DFT-r2SCAN gives AgGeNbO5(110) (C2/c, no. 15) (terminated by O over AgGeO) a tensile surface stress averaged over directions of -1.1 N/m.

DFT-r2SCAN gives the (110) surface of Ho2FeC4 (Ibam) (ending in Ho over C) a tensile surface stress averaged over directions of 2.0 N/m.

DFT-HSE06 predicts that Ge migration by the vacancy mechanism in In2O3 (bixbyite, on In's site, paired with a vacancy of In, charge -2) (remark: this method missed its lab check) has a migration barrier (in all three dimensions) of 2.13 eV.

DD-RSH-CAM gives Li on the Zn site (LiZn) in chalcopyrite ZnSiAs2 a transition level above valence band (0/-1) of 0.03 eV and a transition level below conduction band (0/-1) of 1.74 eV.

r²SCAN with HSE06 band edges gives Zn on the Sr site (ZnSr) in Sr9Cu2Zn4O14 (C2/m, no. 12) (Wyck. 4i, x/a = 0.19, y/b = 0, z/c = 0.73) a transition level above valence band (+1/0) of 0.91 eV, a transition level below conduction band (+1/0) of 2.73 eV, a transition level above valence band (0/-1) of 3.48 eV, a transition level below conduction band (0/-1) of 0.16 eV, a transition level above valence band (-1/-2) of 3.54 eV and a transition level below conduction band (-1/-2) of 0.10 eV.

r²SCAN with HSE06 band edges predicts that La on the Ba site (LaBa) in ordered Ba0.8Sr0.2O (I4/m, no. 87) (remark: Its formation energy is below zero at every Fermi level, so either the crystal takes up this defect in bulk, or a competing phase that would limit it isn't listed) has a transition level above valence band (+1/0) of 3.49 eV and a transition level below conduction band (+1/0) of 0.00 eV.

DFT-r2SCAN gives the (102) surface of MnGaSe3 (Pnma) (ending in Se over Se) a moment within spheres of topmost atoms (Mn) of 3.91 μB.

r²SCAN+rVV10 with HSE06 band edges predicts that a Cd vacancy (VCd) in Cd2ZnTe2Se (Cmc21, no. 36) (in the growth regime where the defect forms most readily) (remark: further charges may be stable) has a formation energy with Fermi level in mid gap of 1.14 eV.